Tl2RbAsF6 (Fm-3m), on the lattice of Cs2RbAsF6 by hybrid DFT (HSE06) => average nearest-neighbour interatomic distance 2.382 Å, avg. NN distance at the Tl site (12 neighbors) 3.373 Å
Ba3HfZr2As6 (C2/m), on the lattice of Ba3HfZr2P6 by DFT (r2SCAN) => average nearest-neighbour interatomic distance 2.824 Å, avg. NN distance at the As site (3 neighbors) 2.724 Å
CaTl2Se2O8 (R-3m), on the lattice of SrTl2Se2O8 by hybrid DFT (HSE06) => average nearest-neighbour interatomic distance 1.831 Å, avg. NN distance at the Ca site (6 neighbors) 2.503 Å
CuInSn2O6 (R3), +2% uniaxial strain along [11-20], other dimensions held by DFT (r2SCAN) => average nearest-neighbour interatomic distance 2.059 Å, shortest In nearest-neighbour distance 2.148 Å, longest In–neighbour distance in the first coordination sphere 2.314 Å
HfScIr2 (P42/mmc), +3.6% uniaxial strain along [100], other dimensions held by DFT (r2SCAN) => average nearest-neighbour interatomic distance 2.833 Å, shortest Hf nearest-neighbour distance 2.820 Å, longest Hf–neighbour distance in the first coordination sphere 2.848 Å
LuSe2 (Pmmn), +1.5% uniaxial strain along [100] by DFT-PBEsol (remark: doubtful: the cells may differ in a second way, such as a distortion that only some of them made, so their differences needn't come from the stated change) => average nearest-neighbour interatomic distance 2.790 Å, shortest Lu nearest-neighbour distance 2.853 Å, longest Lu–neighbour distance in the first coordination sphere 3.039 Å
FeGe2 (I4/mcm), +1.5% uniaxial strain along [001], other dimensions held by DFT (r2SCAN) => average nearest-neighbour interatomic distance 2.539 Å, shortest Fe nearest-neighbour distance 2.491 Å, longest Fe–neighbour distance in the first coordination sphere 2.563 Å
TiCoSi (P-62m), -4.5% biaxial strain in the (10-10) plane, other dimensions held by DFT (r2SCAN) => average nearest-neighbour interatomic distance 2.317 Å, shortest Ti nearest-neighbour distance 2.464 Å, longest Ti–neighbour distance in the first coordination sphere 3.065 Å
Ta5Ru (Cmmm), +3% shear strain between [010] and [100] by DFT (r2SCAN) => average nearest-neighbour interatomic distance 2.743 Å, shortest Ta nearest-neighbour distance 2.731 Å, longest Ta–neighbour distance in the first coordination sphere 3.332 Å
Nb6Co7 (R-3m), on the lattice of Nb6Pd7 by DFT (r2SCAN) => average nearest-neighbour interatomic distance 2.674 Å, mean first-shell distance at the Co site 2.773 Å
NiSi (C2/m), on the lattice of NiGe by DFT (r2SCAN) => average nearest-neighbour interatomic distance 2.385 Å, avg. NN distance at the Si site (6 neighbors) 2.438 Å
LiAgB2S4 (I-4), +1.12% shear strain between [110] and [001] by hybrid DFT (HSE06) => average nearest-neighbour interatomic distance 2.072 Å, shortest Li nearest-neighbour distance 2.448 Å, longest Li–neighbour distance in the first coordination sphere 2.456 Å
Ba3GeAlSn2 (Imm2), -4.5% uniaxial strain along [100], other dimensions held by DFT (r2SCAN) => average nearest-neighbour interatomic distance 3.002 Å, shortest Al nearest-neighbour distance 2.488 Å, longest Al–neighbour distance in the first coordination sphere 2.662 Å
V4Co5Bi5 (I-4), on the lattice of V4Co5Sb5 by DFT (r2SCAN) => average nearest-neighbour interatomic distance 2.374 Å, mean first-shell distance at the Bi site 2.713 Å
VRe2 (Fd-3m), on the lattice of VMn2 by DFT-PBEsol => average nearest-neighbour interatomic distance 2.428 Å, avg. NN distance at the Re site (6 neighbors) 2.296 Å
chalcopyrite CuInS2 (I-42d), +3% uniaxial strain along [100], other dimensions held by DFT-PBEsol => average nearest-neighbour interatomic distance 2.358 Å, shortest Cu nearest-neighbour distance 2.308 Å, longest Cu–neighbour distance in the first coordination sphere 2.310 Å